Calculated properties

* SnPt₄S₇Se₃ [No. 156], Al replacing Pt (site 3 of 4), 1-in-12 replacement: DFT (LDA) (remark: doubtful: it includes the strain energy of another functional's geometry) substitution energy -1.60 eV
* bridgmanite (MgSiO₃), Cu replacing Mg, 1-in-8 replacement: DFT (LDA) (remark: doubtful: it includes the strain energy of another functional's geometry) substitution energy 5.80 eV
* InAl₂As₃ [No. 31], Sn replacing In, 1-in-4 replacement: hybrid DFT (HSE06) (remark: doubtful) substitution energy 1.41 eV
* CrFeNi₆ [No. 123], Pt replacing Ni (next to 2 Cr, 2 Fe and 8 Ni), 1-in-24 replacement: r²SCAN+rVV10 (remark: doubtful: it includes the strain energy of another functional's geometry) substitution energy -0.47 eV
* Li₂TeI₆, Sb replacing Te in a sheet, 1-in-7 replacement: PBEsol+D3 (remark: doubtful: it includes the strain energy of another functional's geometry) substitution energy -0.13 eV
* BeLa₃AlS₇ [No. 173], Sn replacing Al, 1-in-4 replacement: DFT-PBEsol substitution energy 2.76 eV
* Zr₃Pd₄P₄ [No. 71], Te replacing P (8-fold site), 1-in-12 replacement: DFT-PBEsol substitution energy 1.37 eV
* Ca2PdIn [P4/mmm], Pb substituting for In, 1 in 8: DFT-PBEsol substitution energy -0.15 eV
* Sr2Ta2O7 [Cmcm], K substituting for Sr (12-fold site), 1 in 8: r²SCAN+rVV10+SOC substitution energy 4.95 eV
* HfNb2B4 [Immm], C substituting for B (9-fold site), 1 in 20: mBEEF substitution energy 1.64 eV
* Ti₂NbAl₉ [No. 139], Sc replacing Ti, 1-in-8 replacement: MACE-MPA-0 (machine-learned potential) substitution energy 0.28 eV
* Cs₃PtH₅ [No. 127], Ag replacing Pt, 1-in-4 replacement: DFT-PBEsol substitution energy 2.80 eV
* h-YInO₃, vanadium replacing In, 1-in-6 replacement: DFT (r2SCAN) substitution energy -1.61 eV
* Ni₃Ga₂Al [No. 164], Zn replacing Ga, 1-in-12 replacement: AM05 (remark: doubtful: it includes the strain energy of another functional's geometry) substitution energy 0.28 eV
* SrTa₂O₆ [No. 123], Hf replacing Ta, 1-in-8 replacement: hybrid DFT (HSE06) (remark: doubtful: it includes the strain energy of another functional's geometry) substitution energy 1.37 eV
* MoNi₅ [No. 216], W replacing Mo, 1-in-4 replacement: DFT-PBEsol substitution energy -0.14 eV